Calculated properties

rev-vdW-DF2 predicts that COOH adsorbed on the Ru (0001) facet (remark: this method missed its lab check) has an energy of formation from H2O(g), CH4(g) and H2(g) of 1.01 eV.